Calculated properties

[r2SCAN] Ir₂Mg₃RuSn₃ in P6̄2m, hexagonal, Mössbauer hyperfine parameters of 99Ru: isomer shift against Ru metal (Ru) = -0.53 mm/s, quadrupole coupling (Ru) = 0.74 mm/s, field gradient Vzz (Ru) = 9.59 ×10²¹ V/m², field gradient's asymmetry (Ru) = 0.00
[r2SCAN] NbNi2Ru in P4/mmm, 99Ru Mössbauer spectrum: isomer shift against Ru metal (Ru) = 0.01 mm/s, quadrupole coupling (Ru) = -0.56 mm/s, field gradient Vzz (Ru) = -7.17 ×10²¹ V/m², field gradient's asymmetry (Ru) = 0.00
[r2SCAN] GeRuSe in Pmn2₁, orthorhombic, Mössbauer hyperfine parameters of 99Ru: isomer shift against Ru metal (Ru) = -0.47 mm/s, quadrupole coupling (Ru) = 1.10 mm/s, field gradient Vzz (Ru) = 14.2 ×10²¹ V/m², field gradient's asymmetry (Ru) = 0.90
[r2SCAN] Ga₃Hf₂Ru in P6₃/mmc, hexagonal, Mössbauer hyperfine parameters of 99Ru: isomer shift against Ru metal (Ru) = -0.29 mm/s, quadrupole coupling (Ru) = 0.36 mm/s, field gradient Vzz (Ru) = 4.68 ×10²¹ V/m², field gradient's asymmetry (Ru) = 0.00
[r2SCAN] LiRu2B2 in P4/mbm, 99Ru Mössbauer spectrum: isomer shift against Ru metal (Ru) = -0.38 mm/s, quadrupole coupling (Ru) = 0.16 mm/s, field gradient Vzz (Ru) = 2.08 ×10²¹ V/m², field gradient's asymmetry (Ru) = 0.69
[r2SCAN] YSc2Ru in Immm, 99Ru Mössbauer spectrum: isomer shift against Ru metal (Ru) = 0.04 mm/s, quadrupole coupling (Ru) = 0.64 mm/s, field gradient Vzz (Ru) = 8.24 ×10²¹ V/m², field gradient's asymmetry (Ru) = 0.69
[r2SCAN] O₆RuScY in P3̄1c, trigonal, Mössbauer hyperfine parameters of 99Ru: isomer shift against Ru metal (Ru) = 0.29 mm/s, quadrupole coupling (Ru) = 0.42 mm/s, field gradient Vzz (Ru) = 5.44 ×10²¹ V/m², field gradient's asymmetry (Ru) = 0.00
[r2SCAN] La₂Mg₄PdRu in Amm2, orthorhombic, Mössbauer hyperfine parameters of 99Ru: isomer shift against Ru metal (Ru) = -0.29 mm/s, quadrupole coupling (Ru) = 0.98 mm/s, field gradient Vzz (Ru) = 12.6 ×10²¹ V/m², field gradient's asymmetry (Ru) = 0.56
[r2SCAN] GaNiRuV in I4̄m2, tetragonal, Mössbauer hyperfine parameters of 99Ru: isomer shift against Ru metal (Ru) = -0.17 mm/s, quadrupole coupling (Ru) = -0.07 mm/s, field gradient Vzz (Ru) = -0.88 ×10²¹ V/m², field gradient's asymmetry (Ru) = 0.00
[r2SCAN] Ni₈Rh₂Ru in C2/m, monoclinic, Mössbauer hyperfine parameters of 99Ru: isomer shift against Ru metal (Ru) = -0.08 mm/s, quadrupole coupling (Ru) = 0.09 mm/s, field gradient Vzz (Ru) = 1.12 ×10²¹ V/m², field gradient's asymmetry (Ru) = 0.08
[r2SCAN] Ta2MnRu in Fm-3m, 99Ru Mössbauer spectrum: isomer shift against Ru metal (Ru) = 0.13 mm/s, quadrupole coupling (Ru) = 0.00 mm/s
[r2SCAN] Fe₄RuV₅ in P4/mmm, tetragonal, Mössbauer hyperfine parameters of 99Ru: isomer shift against Ru metal (Ru) = 0.14 mm/s, quadrupole coupling (Ru) = 0.12 mm/s, field gradient Vzz (Ru) = 1.51 ×10²¹ V/m², field gradient's asymmetry (Ru) = 0.00